Calculated properties

* C [Fd-3m], Tc on C's site, charge 0, spin 1/2, about D2d symmetry, nucleus: Tc with 12 C at 1.83 to 2.59 Å, part of the defect and with the most spin: DD-PBE0 on HSE06 geometries (remark: transition-metal guests' couplings missed their lab check; the orbital term is left out, and may be large) ⁹⁹Tc Fermi contact coupling -191 MHz, technetium-99 anisotropic hyperfine coupling b (A∥ = a + 2b) 116 MHz
* otherwise H-covered Ge(001)-2×1, reaction H* + Cl* → HCl(g) (recombinative desorption) at neighbouring atoms of two dimers in one row (Ge-H and Sn-Cl), 2.56 nm² cell: r2SCAN+rVV10 ZPE contribution to the reaction energy, taken to the separated products -0.06 eV